DFT results

Pt2Rh4Sc2B in I4/mmm / r2SCAN / formation energy from the elements -0.94 eV/atom
Sn4Cu in Ccce / PBEsol / atomic volume 23.3 Å³ per atom
SnSiS2Te2 in P21 / PET-OMat-S+D3(BJ) (machine-learned potential) / formation energy from the elements -0.29 eV/atom
Rb4SbAsSn2H2 in Pm / r2SCAN / calculated band gap 0.60 eV
In4GeS3 in Pmmn / optPBE-vdW (remark: doubtful: it includes the strain energy of another functional's geometry) / formation energy from the elements -0.37 eV/atom
Pt5Ti (100) surface in Cmmm, 3.9 Å thick layer / PBEsol+DMFT / calculated band gap 0.00 eV
YScO3 (yttrium scandate) in Pmn2_1 / HSE06 / modulus of rigidity (Hill average) 55.74 GPa / VRH-averaged elastic modulus E 149.3 GPa / alloy formation enthalpy from the Pnma parent compounds Sc2O3 and Y2O3 34.62 meV per atom / isotropic Poisson ratio (VRH) 0.339 / longitudinal wave velocity of the polycrystalline aggregate 6.635 km s⁻¹ / v_t (polycrystal) 3.274 km s⁻¹
cubic tin(II) telluride / HSE06 / calculated largest spacing between adjacent energy levels near the Fermi level 0.264 eV / calculated occupied-unoccupied gap 0.264 eV [observed: band gap = 0.3 eV (rock-salt, 0 K, direct)]
BiSc8SbTe6 in Fmm2 / r2SCAN / calculated band gap 0.00 eV
Fe6PtPdNi4 in P4mm, Ag substituting for Ni (site 1 of 4), 25% Ag / HSE06 / DOS within ~0.4 eV of E_F 0.435 states/eV per atom / DOS spin polarization near E_F -49.48 % / total magnetic moment per cell 22.67 μB / maximum atom-resolved spin moment 3.445 μB
Ti2Hf3Se10 in C2/m, sheet, layer count 1 / rVV10 / ionization energy 5.46 eV
Pd3S (100) surface in Cmcm, 11.0 Å thick layer / HSE06 / DOS within ~0.2 eV of E_F 0.384 states/eV per atom
MnNaSi2O6 (110) surface in C2/c, 12.6 Å thick layer / r2SCAN / surface energy σ 0.82 J/m^2
Hg3SeTe2 in P3m1, neutral Hg-on-Se antisite (site 2 of 2), 36-atom cell / PBEsol (remark: doubtful) / total magnetic moment per cell 0.189 μB / maximum atom-resolved spin moment 0.021 μB
WP2 (tungsten diphosphide) in Cmc2_1, Sr on the W site (Sr_{W}), 1 in every 12 substituted / PBEsol / substitutional energy 3.20 eV
Ni3PtCr (100) surface in C2/m, 19.0 Å thick layer / PBEsol / DOS within ~0.2 eV of E_F 1.514 states/eV per atom
Ru2HfSr3O9 in P-3m1 / r2SCAN / theoretical density 6.868 g/cc / average nearest-neighbor distance 2.141 Å / unit cell dimension a 5.639 Å / c-axis length 6.915 Å / mean bond length at the Ru site for 6-fold coordination 1.974 Å
V5Se2S2 (001) surface in C2/m, 19.3 Å thick layer / r2SCAN+D3(BJ) (remark: doubtful: it includes the strain energy of another functional's geometry) / surface energy σ 1.08 J/m^2
Rh6ZrSc in P4/mmm, neutral vacancy on the Rh sublattice (V_{Rh}) (site 2 of 2), 32-atom host supercell, chemical potentials taken from the elemental phases / PBEsol / E_form 2.25 eV
ZnTiF6 (zinc hexafluorotitanate) in R-3, Cd on the Zn site (Cd_{Zn}), 1 in every 4 substituted / HSE06 / calculated largest spacing between adjacent energy levels near the Fermi level 6.764 eV / calculated occupied-unoccupied gap 6.764 eV
FePd4Co4 in C2/m / HSE06 / DOS within ~0.4 eV of E_F 0.328 states/eV per atom / DOS spin polarization near E_F -40.39 % / maximum atom-resolved spin moment 3.568 μB
IrSn2 in Fm-3m, Co substituting for Sn, 1 in 16 / r2SCAN+rVV10 / DOS within ~0.4 eV of E_F 0.458 states/eV per atom / DOS spin polarization near E_F -0.50 % / total magnetic moment per cell 2.326 μB / maximum atom-resolved spin moment 2.231 μB
Nb3Ta2HfN6 in P-6m2, neutral antisite Hf on the Ta sublattice (Hf_{Ta}), 48-atom host supercell, chemical potentials taken from the elemental phases / r2SCAN+SOC (remark: doubtful: it includes the strain energy of another functional's geometry) / E_form -1.05 eV
Cs3RbHg2Sn2 in Pm, K substituting for Rb, 1 in 4 / vdW-DF-C09 (remark: doubtful: it includes the strain energy of another functional's geometry) / substitutional energy 0.03 eV